First-principles data

[r2SCAN+rVV10] NaCl-type MgO with 2 Be substituted for Mg per 16 formula units, one quasi-random cell, (111) film at +2% biaxial strain, space group P1 (remark: not checked against measurements): average bond length at the Be sites = 1.618 Å, minimum bond length around Be = 1.585 Å, effective coordination number (ECoN) of Be = 3, greatest distance of any Be atom from its ideal site = 0.86 Å, average bond length at the Mg sites = 2.104 Å, minimum bond length around Mg = 1.996 Å
[r2SCAN+rVV10] the 180° domain wall on (21-30) in wurtzite BeO, an IDB* with a kink every 2½ cells, whose step moves those kinks, at +2% biaxial strain across the polar axis: mean Be bond length in the bulk-like region of a domain = 1.661 Å, Be mean bond length (domain wall) = 1.655 Å, average bond distance around Be in the transition state of domain-wall migration = 1.652 Å